{"formula": "orthorhombic ThCo2Al5", "sg": "Immm", "case": "(001) face, NM calculation", "xc": "r²SCAN", "electron work function [eV]": 3.68}
{"formula": "cubic ScNi2Ge", "sg": "Fm-3m", "case": "(110) face, NM calculation", "xc": "r²SCAN", "electron work function [eV]": 3.65}
{"formula": "cubic ScNi", "sg": "Pm-3m", "case": "(221) face, NM calculation", "xc": "r²SCAN", "electron work function [eV]": 3.37}
{"formula": "triclinic Co2Sn13", "sg": "P-1", "case": "(010) face, NM calculation", "xc": "r²SCAN", "electron work function [eV]": 4.32}
{"formula": "orthorhombic Ni7Ge4", "sg": "Cmcm", "case": "(130) face, NM calculation", "xc": "r²SCAN", "electron work function [eV]": 4.96}
{"formula": "tetragonal dimanganese boride", "case": "(312) face", "xc": "r²SCAN", "electron work function [eV]": 4.43}
{"formula": "Hf8C2N3", "sg": "C2/m", "case": "(310) surface", "xc": "r²SCAN", "electron work function [eV]": 3.50}
{"formula": "orthorhombic Hf2Sb3Te", "sg": "Pnnm", "case": "(010) face", "xc": "r2SCAN+rVV10", "electron work function [eV]": 4.27}
{"formula": "hexagonal LiPt3B", "sg": "P-62m", "case": "(10-10) face", "xc": "r²SCAN", "electron work function [eV]": 4.68}
{"formula": "hexagonal ZrCo3B2", "sg": "P6/mmm", "case": "(20-21) face", "xc": "r²SCAN", "electron work function [eV]": 4.35}
{"formula": "cubic Y2Ir6B", "sg": "Fm-3m", "case": "(110) face", "xc": "r²SCAN", "electron work function [eV]": 4.21}
{"formula": "orthorhombic ZrMoSi", "sg": "Pnma", "case": "(101) face", "xc": "LDA", "electron work function [eV]": 3.94}
{"formula": "hexagonal Sc3Zr2Si3", "sg": "P6_3/mcm", "case": "(0001) face", "xc": "r²SCAN", "electron work function [eV]": 3.06}
{"formula": "orthorhombic Fe3Pd8", "sg": "Cmmm", "case": "(131) face", "xc": "r²SCAN", "electron work function [eV]": 4.49}
{"formula": "Sc2MgRh4Ge3", "sg": "P-4m2", "case": "(112) surface", "xc": "r²SCAN", "electron work function [eV]": 4.23}
{"formula": "rhombohedral Ba12PtAu6", "sg": "R-3", "case": "(0001) face", "xc": "r²SCAN", "electron work function [eV]": 2.32}
{"formula": "Mo3P", "sg": "I-42m", "case": "(110) surface", "xc": "r²SCAN", "electron work function [eV]": 4.06}
{"formula": "TiPdCu2", "sg": "Pmmn", "case": "(001) surface", "xc": "r²SCAN", "electron work function [eV]": 4.57}
{"formula": "orthorhombic CeRuAl", "sg": "Pnma", "case": "(101) face", "xc": "r²SCAN", "electron work function [eV]": 3.23}
{"formula": "CaPtCu", "sg": "Pnma", "case": "(101) surface", "xc": "r2SCAN+rVV10", "electron work function [eV]": 3.06}
{"formula": "orthorhombic ZrSn2", "sg": "Fddd", "case": "(101) face", "xc": "r²SCAN", "electron work function [eV]": 4.13}
{"formula": "Tb2Pd5Ge2", "sg": "C2/m", "case": "(11-2) surface", "xc": "r²SCAN", "electron work function [eV]": 3.98}
{"formula": "Ta6Nb3Ru", "sg": "P21/m", "case": "(10-2) surface", "xc": "r²SCAN", "electron work function [eV]": 4.62}
{"formula": "monoclinic ScTeSe4", "sg": "C2/m", "case": "(310) face", "xc": "r2SCAN+rVV10", "electron work function [eV]": 5.17}